{"formula": "Co2Zn3Ga7", "sg": "C2/c", "xc": "DFT-r2SCAN", "number of 3d electrons per cobalt atom in filled states": 8.1, "centre of gravity of the occupied Co 3d states with respect to the Fermi energy [eV]": -2.11, "number of 3d electrons per zinc atom in filled states": 10, "centre of gravity of the occupied Zn 3d states with respect to the Fermi energy [eV]": -7.76, "number of 4s electrons per gallium atom in filled states": 1.2, "centre of gravity of the occupied Ga 4s states with respect to the Fermi energy [eV]": -6.78}
{"formula": "LaScNi2As2", "sg": "P-3m1", "xc": "DFT-r2SCAN", "number of 3d electrons per nickel atom in filled states": 8.9, "centre of gravity of the occupied Ni 3d states with respect to the Fermi energy [eV]": -2.03, "number of 4s electrons per arsenic atom in filled states": 1.5, "centre of gravity of the occupied As 4s states with respect to the Fermi energy [eV]": -11.86, "number of 4p electrons per arsenic atom in filled states": 3.9, "centre of gravity of the occupied As 4p states with respect to the Fermi energy [eV]": -4.04}
{"formula": "AgZnF3", "sg": "Cmcm", "xc": "DFT-r2SCAN", "number of 4d electrons per silver atom in filled states": 10, "barycentre of the filled part of the Ag 4d band referenced to the valence band edge Ev [eV]": -0.64, "number of 3d electrons per zinc atom in filled states": 10, "barycentre of the filled part of the Zn 3d band referenced to the valence band edge Ev [eV]": -3.95, "number of 2p electrons per fluorine atom in filled states": 5.8, "barycentre of the filled part of the F 2p band referenced to the valence band edge Ev [eV]": -3.63}
{"formula": "La2CoIr4As3", "sg": "P-4m2", "xc": "DFT-r2SCAN", "number of 5d electrons per lanthanum atom in filled states": 2.3, "centre of gravity of the occupied La 5d states with respect to the Fermi energy [eV]": -3.15, "number of 4f electrons per lanthanum atom in filled states": 0.2, "centre of gravity of the occupied La 4f states with respect to the Fermi energy [eV]": -2.16, "number of 3d electrons per cobalt atom in filled states": 7.5, "centre of gravity of the occupied Co 3d states with respect to the Fermi energy [eV]": -3.39}